DFT results

Within LDA, rhombohedral Mg4YCu2(10-11) (R-3m) (d_slab = 8.1 Å) is found to have an E_vac − EF of 3.74 eV.
Within r2SCAN, a (10-10) film of Ag5Al (about 9 Å thick ({11-20} on the underlying hexagonal axes)) is found to have an E_vac − EF of 4.28 eV.
Within EV93, an Al substitutional on Pt (Al_Pt) (next to 6 Se) in a sheet of ordered PtS0.5Se1.5 (1 of 12 replaced) (remark: doubtful) is found to have an E_vac − EF of 5.63 eV.
tetragonal ScRuNiSi2(1 0 0) (I-4m2) (d_slab = 9.6 Å) was studied in PBEsol, where its E_vac − EF equals 4.58 eV.
Within HSE06, tetragonal LaCoIrGe2(1 0 0) (I-4m2) (d_slab = 6.1 Å) is found to have an E_vac − EF of 3.72 eV.
Within LDA, an isolated sheet of monoclinic ZrSnS2Se2 (Cm) (2-layer-thick film) (remark: doubtful) is found to have an E_vac − EF of 6.36 eV.
Within HSE06, tetragonal CaZrP(1 0 0) (P4/nmm) (d_slab = 10.3 Å) is found to have an E_vac − EF of 3.46 eV.
Within WC, tetragonal Ti2TaSn(1 1 0) (P4/mmm) (d_slab = 4.8 Å) is found to have an E_vac − EF of 4.60 eV.
Within PBEsol, the (010) surface of Zr6IrCu5 (Cmmm) (6.8 Å film) is found to have an E_vac − EF of 3.77 eV.
Within r2SCAN, rhombohedral Ba2Pd6GeAs(11-20) (R-3m) (d_slab = 10.0 Å) is found to have an E_vac − EF of 3.81 eV.
Within HSE06, cubic MgPd2Cu(1 1 0) (Fm-3m) (d_slab = 10.7 Å) is found to have an E_vac − EF of 4.14 eV.
The (100) surface of Ba2Au2Sn (Immm) (7.1 Å film) was studied in PBEsol, where its E_vac − EF equals 2.82 eV.
A (10-10) thin film of Hf6AgSb2 (with a thickness of about 13 Å, orientation given in the ordered crystal's own axes) was studied in HSE06, where its E_vac − EF equals 4.03 eV.
An isolated sheet of Sc2PTe2 was studied in r2SCAN+SOC, where its E_vac − EF equals 5.69 eV.
tetragonal MgAg2Cu(1 0 0) (I4/mmm) (d_slab = 6.0 Å) was studied in HSE06 (remark: doubtful), where its E_vac − EF equals 4.10 eV.
Within r2SCAN, monoclinic Sc2Te(1 0 0) (C2/m) (d_slab = 22.5 Å) is found to have an E_vac − EF of 3.64 eV.